Within PBE, N substituting for O (next to 3 Mg and 3 Zn) in Mg2ZnO3 (space group P-3m1) (under +3% of biaxial strain in the (0001) plane ({111} on the underlying cubic axes), 1 in 12) is found to have a theoretical widest gap near the Fermi level of 2.274 eV and a theoretical gap between filled and empty levels of 0.000 eV.